Simulation summary

Formula & System & Functional & Remark & Result \\
\hline
amorphous HfO$_2$ surface with an OH density of 6.7 nm⁻² & reaction O-H* + GaCl3 → O-GaCl2* + HCl at a full inhibitor layer of aniline (bound by aniline + OH* → C6H6N* + H2O; 4.2 per nm²), supercell area of 1.19 nm² & r2SCAN+rVV10 & not checked against measurements; one patch of a glass that a learned potential made & transition-state energy relative to the separated reactants 0.39 eV; ΔE‡ (from the adsorbed state) 1.53 eV; E$_{TS}$(inhibited) − E$_{TS}$(uninhibited), each at its best site 1.60 eV; E(adsorbed products) − E(separated reactants) 0.31 eV; overall reaction energy, separated reactants to separated products -0.23 eV \\
amorphous SiO2 with 4.1 OH per nm² & reaction [C6H5O3P]H* + Ru(EtCp)2 → [C6H5O3P]Ru(EtCp)* + EtCpH (Ru(EtCp)2 = bis(ethylcyclopentadienyl)ruthenium) at a full inhibitor layer of phenylphosphonic acid (bound by PhPO3H2 + OH* → PC6H6O3* + H2O; 3.4 per nm²), 1.45 nm² cell & optB88-vdW//r2SCAN+rVV10 & not checked against measurements; from a constrained structure, not a true saddle; one patch of a glass that a learned potential made; the slab has a lower form & transition-state energy relative to the separated reactants 1.30 eV; ΔE‡ (from the adsorbed state) 2.18 eV \\
pristine TiN(100) & reaction Hf(OtBu)4 → Hf(OtBu)3* + OtBu* (Hf(OtBu)4 = tetrakis(tert-butoxo)hafnium), 10 Pa gas pressure, 1.78 nm² cell & transition-state theory on optB88-vdW//r2SCAN+rVV10 & r2SCAN+rVV10 missed its lab check on sticking probabilities; crowded by its periodic images; the product can fall back, so it assumes a further step that takes 1 s & log10 of the net rate per site in s⁻¹ at 150 °C, for this reaction in the absence of competing ones -8.7; log10 of the net rate per site in s⁻¹ at 250 °C, for this reaction in the absence of competing ones -6.6; log10 of the net rate per site in s⁻¹ at 350 °C, for this reaction in the absence of competing ones -5.2; log10 of the net rate per site in s⁻¹ at 450 °C, for this reaction in the absence of competing ones -4.2 \\
clean W(110) & dimethylbis(methylcyclopentadienyl)hafnium adsorbed on a full inhibitor layer of aniline (bound by aniline → C6H6N* + ½ H2; 2.7 per nm²), less one molecule per cell,, supercell area of 1.48 nm² & transition-state theory on optB88-vdW//r2SCAN+rVV10 & not checked against measurements; with estimated vibrations & k$_B$ T² d ln k$_{des}$/dT for molecular desorption at 250 °C 1.16 eV; decadic logarithm of the molecular desorption rate constant in s⁻¹ at 150 °C 4.5; decadic logarithm of the molecular desorption rate constant in s⁻¹ at 250 °C 7.2; decadic logarithm of the molecular desorption rate constant in s⁻¹ at 350 °C 9.0 \\
Ru(0001), with a quarter layer of O in hcp hollows (2×2) & reaction HfCl4 → HfCl3* + Cl* at a full inhibitor layer of (dimethylamino)trimethylsilane (bound by SiMe3(NMe2) → SiC3H9* + C2H6N*; 1.1 per nm²), less one molecule per cell,, 1.76 nm² cell, gas at 10 Pa & transition-state theory on rev-vdW-DF2//r2SCAN+rVV10 & not checked against measurements; the product can fall back, so it assumes a further step that takes 1 s; with estimated vibrations & log10 of the net rate per site in s⁻¹ at 150 °C, for this reaction in the absence of competing ones -2.8; log10 of the net rate per site in s⁻¹ at 250 °C, for this reaction in the absence of competing ones -2.2; log10 of the net rate per site in s⁻¹ at 350 °C, for this reaction in the absence of competing ones -1.8 \\